Simulation summary

Sn substituting for W at the (114)[1-10] symmetric tilt grain boundary in C11b WSi2 (one solute atom per 0.82 nm²) was studied in PBEsol (remark: not checked against measurements), where its segregation energy from a substitutional site in bulk WSi2 (negative if bound) (most stable site) equals -2.43 eV.